## TlAs in P63mc, (11-20) surface
r2SCAN results
work function: 4.8 eV

## Y2ZrN3 in P-3m1, (10-12) surface
PBEsol results
work function: 2.1 eV

## Sc$_3$TaN$_4$(10-1) surface in P2/c
r2SCAN results
work function: 2.2 eV

## TaRu$_2$(112) surface in Pnma
r2SCAN+rVV10 results
work function: 4.2 eV

## In$_5$Te(101) surface in P-1
r2SCAN+rVV10 results
work function: 4.1 eV

## Sc3Zr2N4 in C2/m, (101) surface
r2SCAN results
work function: 2.9 eV

## BaHg2Sn2 in P4/nmm, (112) surface
r2SCAN results
work function: 3.8 eV

## La$_9$Co$_2$Pb$_3$(0001) surface in P-3m1, ISPIN = 1
r2SCAN results
work function: 2.8 eV

## NdFeGe$_2$(010) surface in P2$_1$/m, ISPIN = 1
LDA results
work function: 4.2 eV

## LuCo$_3$Be$_2$(30-31) surface in P6/mmm
PBEsol results
work function: 4.2 eV

## ZrMo7 in P4/mmm, (211) surface
r2SCAN results
work function: 3.7 eV

## Ti$_5$Si$_4$(100) surface in P4$_1$2$_1$2
r2SCAN results
work function: 4.2 eV

## LiSc$_4$Se$_5$S(010) surface in C2/m
r2SCAN results
work function: 3.7 eV

## ScHf$_2$Sn(110) surface in Cmcm
r2SCAN results
work function: 4.1 eV

## Cu3Zn2Al in Cmmm, (100) surface
r2SCAN results
work function: 4.8 eV

## A15 Zr$_3$Sn(210) surface in Pm-3n
r2SCAN results
work function: 3.8 eV